formula & space group & system & method & remark & work function [eV] & observed \\
\hline
RuPdGa2(110) surface & Fm-3m & 10.7 Å slab & HSE & - & 4.80 & - \\
GeSi6C(11-20) surface & R3m & 5.5 Å slab & DFT-LDA & - & 5.14 & - \\
V2O3 (vanadium sesquioxide) & C2/m & (100) face, 9.9 Å slab & GGA-PBEsol & - & 5.05 & V2O3 (R-3c): work function 4.9 eV (average for clean surface) \\
Ni6SnTeSe & I4mm & (100) surface, 7.4 Å film & DFT-LDA & - & 4.67 & - \\
IrNi(10-10) surface & R-3m & 5.3 Å slab & HSE & doubtful & 4.65 & - \\
Au3SnSb2(100) surface & I4/mmm & 6.0 Å slab & GGA-PBEsol & - & 4.59 & - \\
Sr2Cu(010) surface & C2/m & 6.4 Å slab & vdW-DF3-opt2 & - & 3.00 & - \\
Y4Ga2O(100) surface & I4/mmm & 6.7 Å slab & r²SCAN & - & 2.84 & - \\
Hf2ZrTiTe8 & C2/m & freestanding sheet, thickness 1 layer & HSE06+D3(BJ) & - & 4.78 & - \\
Sc4FeAl3 & P4/mmm & (110) surface, 6.8 Å film & r²SCAN & - & 4.01 & - \\
MnAl (manganese aluminum) & P4/mmm & (101) face, 12.8 Å slab & HISS & doubtful & 4.64 & - \\
Cu2SiSe3(010) surface & Cc & 5.8 Å slab & PBEsol+U & doubtful & 5.47 & - \\
NbFeS5 & P2_1/m & freestanding sheet, 2-layer & HSEsol & doubtful: this k-mesh is coarse for a metal & 4.97 & - \\
BeGeSb2(110) surface & I-42d & 6.2 Å slab & GGA-PBEsol & - & 4.78 & - \\
V7Cr(100) surface & I4/mmm & 8.3 Å slab & HSE & - & 4.95 & - \\
SrSn2Te3(010) surface & C2/m & 6.8 Å slab & r2SCAN+SOC & - & 4.91 & - \\
BaIr2GaSn(100) surface & P4/nmm & 8.9 Å slab & WC & - & 3.47 & - \\
TiMn2Ga5 & I4/mmm & (100) surface, 7.6 Å film & r²SCAN & doubtful & 4.37 & - \\
Fe2PdNi(100) surface & I4/mmm & 7.2 Å slab & rMS-RPBEl & - & 4.35 & - \\
ordered Ba2.5Ca0.5Mg2(110) surface & P4/mmm & 12.2 Å slab & r²SCAN & - & 2.45 & - \\
Co3Cu2Al2(11-20) surface & R3m & 6.5 Å slab & N12 & - & 4.06 & - \\
MoIr8(100) surface & I4/mmm & 12.2 Å slab & SG4 & - & 4.73 & - \\
InBiS2 & - & (100) slab, thickness ≈ 12 Å, indices referred to the ordered cell, O substituted for the outermost S & r²SCAN & doubtful & 4.00 & - \\
ScAu2Zn2Ga(11-20) surface & P-3m1 & 8.9 Å slab & GGA-PBEsol & - & 4.31 & - \\